Simulation summary

Compound  Symmetry  experiment  Theory  Result
Co21Ge2B6  No. 225  saturation moment per atom = 0.406 μB (Cr23C6 type)  r²SCAN  highest magnetic moment on any atom 2.09 Bohr magnetons; magnetisation μ0M 1.03 T; magnitude of the spin polarisation P at the Fermi energy 48 %; ferromagnetic stabilization energy relative to the lowest competing magnetic order 26 meV per magnetic atom
Ti3SnO8 (100) surface  No. 12  -  r²SCAN  ionization energy 8.07 eV
Sr6NiIn2  No. 189  -  r²SCAN  ratio of the second-largest to the largest principal plasma energy 0.59; solar absorptivity of a planar surface 41 %; luminous transmittance in daylight (10 nm film) 41 %; plasmonic figure of merit −ε′/ε″ at 633 nm 0.61; reflectivity R(λ = 633 nm) 58 %; difference in %R between polarizations (λ = 633 nm) 5 points
Cu3Co2AlO6  No. 12  -  r2SCAN+U  density ρ 6.05 g/cm3; E_compound − E_competing phases -5 meV/atom